Crystal & Symmetry & Case & Theory & Remark & Result \\
\hline
Mg$_{2}$GdAg & I4/mmm, #139 & substitutional In on the Mg site ($\mathrm{In_{Mg}}$), 1 of 16 replaced & r2SCAN meta-GGA & - & density of states within about 0.4 eV of the Fermi energy 0.423 states/eV per atom; total magnetic moment per cell 0.000 μB; highest spin magnetic moment among all atomic sites 7.461 μB \\
Ti$_{2}$Te$_{3}$(1 0 0) surface & C2/m, #12 & slab thickness = 6.0 Å & HISS & doubtful: it includes the strain energy of another functional's geometry & surface energy γ 0.03 J/m² \\
Na$_{4}$InBr$_{5}$(0 0 1) surface & I4/m, #87 & slab thickness = 12.2 Å & r²SCAN+rVV10 & - & electron affinity χ 1.54 eV \\
K$_{4}$Pt$_{2}$TeSe$_{3}$ & Cm, #8 & - & PBE0 & doubtful: it includes the strain energy of another functional's geometry & ΔE$_{mix}$ vs. Immm K$_{2}$PtTe$_{2}$ and Immm K$_{2}$PtSe$_{2}$ 11.25 meV/atom \\
Ti3Sn & Cmcm & (110) surface, 5.0 Å film & HSEsol & doubtful: it includes the strain energy of another functional's geometry & surface energy γ 1.78 J/m² \\
NiAs-type SnCu & P6$_{3}$/mmc, #194 & substitutional Pt on the Sn site ($\mathrm{Pt_{Sn}}$), 1 of 16 replaced & r²SCAN+D3(BJ)-ATM & - & density of states within about 0.4 eV of the Fermi energy 0.331 states/eV per atom \\
D022 VPd3 & I4/mmm & Ta substituting for V, 1 in 8 & r2SCAN meta-GGA & - & a-axis lattice constant 3.868 Å; c-axis length 7.799 Å; average distance from the impurity site to the 12 nearest atoms 2.748 Å; relative variation of the volume per atom 1.035 % \\
Ta2W9Mo & P-3m1 & - & HSE06 hybrid DFT & - & density of states within about 0.4 eV of the Fermi energy 0.314 states/eV per atom \\
Na$_{2}$TlNbO$_{4}$ & I$\bar{4}$2m, #121 & - & GLLB-SC & - & computed largest spacing between adjacent energy levels near the Fermi level 6.066 eV; computed ε(lowest unoccupied) − ε(highest occupied) 6.066 eV \\
BaCaSn(0 0 1) surface & Pnma, #62 & slab thickness = 4.8 Å & HSE06 hybrid DFT & - & computed minimum vertical band gap 0.792 eV \\
ordered Ta$_{2.5}$Nb$_{0.5}$In & I4/mmm, #139 & - & HISS & - & volume 18.6 A^3/atom \\
V$_{3}$Ru$_{2}$Ga$_{2}$(10$\bar{1}$1) surface & R$\bar{3}$m, #166 & slab thickness = 7.2 Å & GGA-PBEsol & - & work function Φ 4.61 eV \\